Calculated properties

VPd₂ contact on β-Ga₂O₃(001); r²SCAN; interfacial energy per unit area (γ_int): 1.22 J m⁻²
Ru₂Si contact on GaAs(110); r²SCAN; interfacial energy per unit area (γ_int): 0.52 J m⁻²
PdTe on ZnSe(001); r²SCAN; interfacial energy per unit area (γ_int): 0.79 J m⁻²
Zr on InAlP2(001); r²SCAN; interfacial energy per unit area (γ_int): -1.72 J m⁻²